DFT results

At the r2SCAN level, Ca$_{4}$ZnO$_{5}$ in C2/m shows a magnetization M of 0.00 μ_B/atom. According to r²SCAN+D4, Ge$_{3}$AsTe$_{6}$ in P2$_{1}$/m has a magnetization M of 0.00 μ_B/atom. At the r2SCAN level, the (10-13) surface of ScNi2Ga in P63/mmc (no spin) shows a surface energy σ of 1.62 J/m². At the r2SCAN level, defect chalcopyrite zinc gallium selenide shows a fixed-lattice temperature coefficient of the bandgap dE_g/dT around 300 K using r2SCAN phonons of -0.535 meV/K. According to GW (G0W0@r²SCAN), CsZr$_{2}$I$_{9}$ in P2/c (start: r²SCAN) has a calculated band gap E$_{g}$ of 3.26 eV. At the r²SCANh level, Mg$_{2}$Sn$_{2}$(SO$_{4}$)$_{5}$(SeO$_{4}$) in P1 shows a calculated band gap E$_{g}$ of 4.80 eV. At the r²SCAN+rVV10 level, CuHg$_{2}$AlTe$_{4}$ in I-42m shows a bulk elastic modulus of 50 GPa. According to r2SCAN, a single platinum impurity atom in Ta$_{2}$SiC in P6$_{3}$/mmc has a Pt solution enthalpy of 0.42 eV, a dissolution energy of platinum at saturation of 1.57 eV and a relaxation volume of the Pt solute of 4.2 Å3.